First-principles data

HSE06 hybrid DFT gives the Zr–C complex (ZrAl–CN) in wurtzite aluminum nitride (P63mc) (charge +1, spin 1/2, about C3v symmetry, nucleus: Al with 3 N at 1.87 to 1.89 Å and 1 C at 1.97 Å, 1.97 Å from the atom with the most spin, mean of 3 alike) (remark: the isotropic part lacks core polarization) a principal ²⁷Al hyperfine value (smallest in size) of -19.5 MHz, a principal ²⁷Al hyperfine value (middle in size) of -24.4 MHz and a principal ²⁷Al hyperfine value (largest in size) of -25.4 MHz.
HSE06 hybrid DFT predicts that substitutional Nb on the Al site (NbAl) in sapphire (alumina) (charge -1, spin 3/2, about C3 symmetry, nucleus: Al with 6 O at 1.81 to 1.98 Å, 3.55 Å from the atom with the most spin, mean of 3 alike) (remark: the isotropic part lacks core polarization) has a principal ²⁷Al hyperfine value (smallest in size) of 5.94 MHz, a principal ²⁷Al hyperfine value (middle in size) of 6.05 MHz and a principal ²⁷Al hyperfine value (largest in size) of 7.70 MHz.